{"formula": "B2 TiRu", "case": "Na substitutional on Ti, sublattice concentration 1/16", "xc": "hybrid DFT (HSE06)", "remark": "doubtful: it includes the strain energy of another functional's geometry", "substitution energy E_sub [eV]": 4.16}
{"formula": "Sc4CuTe", "sg": "No. 11", "case": "S substitutional on Te, sublattice concentration 1/4", "xc": "DFT (LDA)", "remark": "doubtful: it includes the strain energy of another functional's geometry", "substitution energy E_sub [eV]": -0.98}
{"formula": "RuIr3", "sg": "No. 123", "case": "Pd substitutional on Ir (next to 8 Ir and 4 Ru), sublattice concentration 1/24", "xc": "r²SCAN+rVV10", "substitution energy E_sub [eV]": 0.59}
{"formula": "ordered CdGe0.5Si0.5P2", "sg": "No. 82", "case": "Se substitutional on P, sublattice concentration 1/20", "xc": "SOGGA", "remark": "doubtful: it includes the strain energy of another functional's geometry", "substitution energy E_sub [eV]": 0.42}